Task: estimate the PBEsol result for ordered ZnS₀.₅Se₀.₅ (R3m) (+2.4% [0001] uniaxial strain).
Answer: lowest q = 0 optical phonon frequency ν_opt (minus sign if imaginary) 62.06 cm⁻¹